DFT results

amorphous InGaZnO4 with a low mass density of 5.53 g cm⁻³, O atom (of those within 4 Å) whose 1s level changes most at an O vacancy (charge +2) by r2SCAN with half a core hole (remark: such values missed their lab check; a learned potential made the glass; some sites include a lasting rearrangement of the glass) => center of gravity of the O K-edge absorption spectrum between 528 and 548 eV (broadened by 1 eV, calibrated against the measured peak of ZnO, highest of 16 sites) 539.39 eV, 1σ spread of the O K-edge absorption centroid over 16 sites 0.38 eV, mean change in the oxygen K-edge X-ray absorption onset energy of the same atom on introducing the defect (16 sites) -0.09 eV, shift of the O K-edge absorption threshold with respect to the same atom in the absence of the defect, minimum across 16 sites -0.96 eV, edge-onset shift ΔE in the O K-edge absorption spectrum versus the same atom in the defect-free host, highest of 16 sites 0.80 eV, SD (1σ) of the shift in O K-edge XANES onset energy over 16 sites 0.55 eV